We ran r²SCAN+rVV10 on Ba4Cu (Cmce) and found that its ⟨q_Bader⟩(Ba) is 0.40 e and its ⟨q_Bader⟩(Cu) is -1.60 e. We ran r²SCAN+rVV10 on Al2SnOBr6 (P21/c) and found that its ⟨q_Bader⟩(Al) is 2.45 e, its ⟨q_Bader⟩(Sn) is 1.21 e, its ⟨q_Bader⟩(O) is -1.74 e and its ⟨q_Bader⟩(Br) is -0.73 e. We ran r²SCAN+rVV10 on Cs3 Te6 U2 Y1 (No. 12) and found that its ⟨q_Bader⟩(Cs) is 0.75 e, its ⟨q_Bader⟩(Y) is 1.88 e, its ⟨q_Bader⟩(U) is 1.73 e and its ⟨q_Bader⟩(Te) is -1.27 e. When La2 Mg3 Rh2 (No. 12) is calculated with r2SCAN meta-GGA, the ⟨q_Bader⟩(La) is 1.16 e, the ⟨q_Bader⟩(Mg) is 1.10 e and the ⟨q_Bader⟩(Rh) is -2.82 e. When Br4 Li2 Zn1 (No. 62) is calculated with r2SCAN meta-GGA, the ⟨q_Bader⟩(Li) is 0.92 e, the ⟨q_Bader⟩(Zn) is 1.03 e and the ⟨q_Bader⟩(Br) is -0.72 e. We ran r2SCAN meta-GGA on fcc La (No. 225) and found that its ⟨q_Bader⟩(La) is 0.00 e. When Al3 Ge4 Ho2 (No. 64) is calculated with r2SCAN meta-GGA, the ⟨q_Bader⟩(Ho) is 1.55 e, the ⟨q_Bader⟩(Al) is 1.51 e and the ⟨q_Bader⟩(Ge) is -1.91 e. We ran r2SCAN meta-GGA on Cs4Mg3H10 (Cmce) and found that its ⟨q_Bader⟩(Cs) is 0.78 e, its ⟨q_Bader⟩(Mg) is 1.65 e and its ⟨q_Bader⟩(H) is -0.81 e. We ran r2SCAN meta-GGA on Bi3 Mg1 Pd12 (No. 123) and found that its ⟨q_Bader⟩(Mg) is 1.60 e, its ⟨q_Bader⟩(Pd) is -0.31 e and its ⟨q_Bader⟩(Bi) is 0.70 e. We ran r2SCAN meta-GGA on AlPO4 (Cmcm) and found that its ⟨q_Bader⟩(Al) is 2.61 e, its ⟨q_Bader⟩(P) is 3.91 e and its ⟨q_Bader⟩(O) is -1.63 e. When La4Mg3Ni2 (P2/m) is calculated with r2SCAN meta-GGA, the ⟨q_Bader⟩(La) is 0.90 e, the ⟨q_Bader⟩(Mg) is -0.16 e and the ⟨q_Bader⟩(Ni) is -1.57 e. When MnNiPd6 (P4/mmm) is calculated with r2SCAN meta-GGA, the ⟨q_Bader⟩(Mn) is 0.97 e, the ⟨q_Bader⟩(Ni) is 0.37 e and the ⟨q_Bader⟩(Pd) is -0.22 e. We ran r²SCAN+U on As2 Ca1 Ni1 O7 (No. 14) and found that its ⟨q_Bader⟩(Ca) is 1.67 e, its ⟨q_Bader⟩(Ni) is 1.41 e, its ⟨q_Bader⟩(As) is 2.84 e and its ⟨q_Bader⟩(O) is -1.25 e. When Co1 Pt6 Ti1 (No. 123) is calculated with r2SCAN meta-GGA, the ⟨q_Bader⟩(Ti) is 1.70 e, the ⟨q_Bader⟩(Co) is 0.78 e and the ⟨q_Bader⟩(Pt) is -0.41 e. We ran r²SCAN+rVV10 on CuC2NH2Br (No. 2) and found that its ⟨q_Bader⟩(Cu) is 0.57 e, its ⟨q_Bader⟩(C) is 0.53 e, its ⟨q_Bader⟩(N) is -1.30 e, its ⟨q_Bader⟩(H) is 0.11 e and its ⟨q_Bader⟩(Br) is -0.56 e. When Mg3 Sn4 (No. 166) is calculated with r2SCAN meta-GGA, the ⟨q_Bader⟩(Mg) is 1.51 e and the ⟨q_Bader⟩(Sn) is -1.13 e. We ran r²SCAN+rVV10 on C18H10Cl2 (No. 2) and found that its ⟨q_Bader⟩(C) is 0.00 e, its ⟨q_Bader⟩(H) is 0.06 e and its ⟨q_Bader⟩(Cl) is -0.25 e. We ran r²SCAN+U on hematophanite (Pb4Fe3O8Cl) and found that its ⟨q_Bader⟩(Pb) is 1.37 e, its ⟨q_Bader⟩(Fe) is 1.86 e, its ⟨q_Bader⟩(O) is -1.29 e and its ⟨q_Bader⟩(Cl) is -0.78 e. We ran r2SCAN meta-GGA on Ag5 Ca6 Mg1 (No. 10) and found that its ⟨q_Bader⟩(Ca) is 1.31 e, its ⟨q_Bader⟩(Mg) is -0.30 e and its ⟨q_Bader⟩(Ag) is -1.51 e. When C1 N2 O2 Y2 (No. 194) is calculated with r2SCAN meta-GGA, the ⟨q_Bader⟩(Y) is 2.22 e, the ⟨q_Bader⟩(C) is 1.76 e, the ⟨q_Bader⟩(O) is -1.43 e and the ⟨q_Bader⟩(N) is -1.67 e. We ran r2SCAN meta-GGA on Be1 C4 K2 O8 (No. 62) and found that its ⟨q_Bader⟩(K) is 0.90 e, its ⟨q_Bader⟩(Be) is 1.75 e, its ⟨q_Bader⟩(C) is 1.75 e and its ⟨q_Bader⟩(O) is -1.32 e. When Nb4Au2CN (P-3m1) is calculated with r2SCAN meta-GGA, the ⟨q_Bader⟩(Nb) is 1.47 e, the ⟨q_Bader⟩(Au) is -1.07 e, the ⟨q_Bader⟩(C) is -1.92 e and the ⟨q_Bader⟩(N) is -1.80 e. We ran r2SCAN meta-GGA on Hf3ZrPt2 (P4mm) and found that its ⟨q_Bader⟩(Pt) is -1.82 e. When Ag1 Al4 Si3 Sr2 (No. 115) is calculated with r2SCAN meta-GGA, the ⟨q_Bader⟩(Sr) is 1.36 e, the ⟨q_Bader⟩(Ag) is -1.50 e, the ⟨q_Bader⟩(Al) is 1.36 e and the ⟨q_Bader⟩(Si) is -2.21 e. We ran r2SCAN meta-GGA on Au2 Cd3 Cs2 (No. 12) and found that its ⟨q_Bader⟩(Cs) is 0.68 e, its ⟨q_Bader⟩(Au) is -0.81 e and its ⟨q_Bader⟩(Cd) is 0.09 e. We ran r2SCAN meta-GGA on Sr5AgAu (P21/m) and found that its ⟨q_Bader⟩(Sr) is 0.92 e, its ⟨q_Bader⟩(Ag) is -2.14 e and its ⟨q_Bader⟩(Au) is -2.46 e. We ran r²SCAN+U on Cu2InF6 (Pnnm) and found that its ⟨q_Bader⟩(Cu) is 1.15 e, its ⟨q_Bader⟩(In) is 2.19 e and its ⟨q_Bader⟩(F) is -0.75 e. We ran r²SCAN+rVV10 on KNaPdCl6 (P312) and found that its ⟨q_Bader⟩(K) is 0.88 e, its ⟨q_Bader⟩(Na) is 0.88 e, its ⟨q_Bader⟩(Pd) is 1.08 e and its ⟨q_Bader⟩(Cl) is -0.47 e. We ran r²SCAN+rVV10 on C7H7LiO4 (No. 14) and found that its ⟨q_Bader⟩(Li) is 0.90 e, its ⟨q_Bader⟩(H) is 0.30 e, its ⟨q_Bader⟩(C) is 0.30 e and its ⟨q_Bader⟩(O) is -1.29 e. We ran r²SCAN+rVV10 on Mo2 S4 Se2 Ti1 (No. 156) and found that its ⟨q_Bader⟩(Ti) is 1.58 e, its ⟨q_Bader⟩(Mo) is 1.34 e, its ⟨q_Bader⟩(Se) is -0.79 e and its ⟨q_Bader⟩(S) is -0.67 e. We ran r2SCAN meta-GGA on Ni4 Ti3 Zn1 (No. 166) and found that its ⟨q_Bader⟩(Ti) is 1.40 e, its ⟨q_Bader⟩(Ni) is -1.03 e and its ⟨q_Bader⟩(Zn) is -0.07 e. When Dy12Re5C15 (P-62m) is calculated with r2SCAN meta-GGA, the ⟨q_Bader⟩(Dy) is 1.72 e, the ⟨q_Bader⟩(Re) is 0.26 e and the ⟨q_Bader⟩(C) is -1.47 e.